Calculated properties

DFT (r2SCAN) run on Hf3Ta4NbC8 (P2/m), Si substituting for C (next to 3 Hf, 1 Nb and 2 Ta), 1 in 16 finished: density of electronic states g(E) within roughly 0.4 eV on either side of the Fermi level = 0.268 states/eV per atom
DFT (r2SCAN) run on tetragonal MgCoNi2C (No. 123), neutral vacancy on the carbon sublattice (V(C)), 30-atom supercell finished: density of electronic states g(E) within roughly 0.4 eV on either side of the Fermi level = 0.541 states/eV per atom
BLYP run on hexagonal Zr6RuInSi (No. 174) finished: density of electronic states g(E) within roughly 0.4 eV on either side of the Fermi level = 1.150 states/eV per atom, mixing energy relative to Zr6RuSi2 and Zr6RuIn2 in the P-62m structure = -11.55 meV/atom
DFT (r2SCAN) run on trigonal Nb6InS8 (No. 143), neutral interstitial sulfur (S(i)), 30-atom supercell (remark: doubtful: the average over energy may be far from the value at the Fermi level itself, and can even change the other way) finished: density of electronic states g(E) within roughly 0.4 eV on either side of the Fermi level = 0.221 states/eV per atom
HSE12s run on orthorhombic SrCaAuSi3 (No. 69) finished: density of electronic states g(E) within roughly 0.4 eV on either side of the Fermi level = 0.151 states/eV per atom
DFT (r2SCAN) run on trigonal K2RuF6 (No. 164), neutral vacancy on the potassium sublattice (V(K)), 27-atom supercell (remark: doubtful: the cells may be in different spin or electronic states, so their differences needn't come from the stated change) finished: density of electronic states g(E) within roughly 0.4 eV on either side of the Fermi level = 0.210 states/eV per atom
MS1 run on L12 TiPt3 (Pm-3m), Ce substituting for Ti, 1 in 8 finished: density of electronic states g(E) within roughly 0.4 eV on either side of the Fermi level = 0.800 states/eV per atom
OFR2 run on tetragonal Ca2TiRh4As3 (No. 115), lead replacing arsenic (Pb(As)) (4-fold site), 1-in-9 replacement finished: density of electronic states g(E) within roughly 0.4 eV on either side of the Fermi level = 0.645 states/eV per atom
DFT (r2SCAN) run on orthorhombic CoNiInSb (No. 51), neutral vacancy on the indium sublattice (V(In)), 32-atom supercell finished: density of electronic states g(E) within roughly 0.4 eV on either side of the Fermi level = 0.549 states/eV per atom, spin polarization around the Fermi energy = -17.57 %, cell spin magnetic moment = 9.657 Bohr magnetons, largest local magnetic moment (spin contribution) = 1.535 Bohr magnetons
DFT-PBEsol run on monoclinic Mn3CrCo4Ge4 (No. 12) finished: density of electronic states g(E) within roughly 0.4 eV on either side of the Fermi level = 0.812 states/eV per atom, spin polarization around the Fermi energy = -3.83 %, largest local magnetic moment (spin contribution) = 2.523 Bohr magnetons, mixing energy relative to MnCoGe and CrCoGe in the P63/mmc structure = -2.215 meV/atom
OFR2 run on LaScPd6 (P4/mmm), neutral Sc-on-Pd antisite (next to 8 Pd and 4 Sc), 32-atom cell finished: density of electronic states g(E) within roughly 0.4 eV on either side of the Fermi level = 0.239 states/eV per atom
hybrid DFT (HSE06) run on tetragonal PuPt2Si2 (No. 129), gallium replacing silicon (Ga(Si)) (4-fold site), 25% Ga substitution (remark: not the ground state) finished: density of electronic states g(E) within roughly 0.4 eV on either side of the Fermi level = 0.416 states/eV per atom, spin polarization around the Fermi energy = 2.39 %, cell spin magnetic moment = 10.69 Bohr magnetons, largest local magnetic moment (spin contribution) = 4.918 Bohr magnetons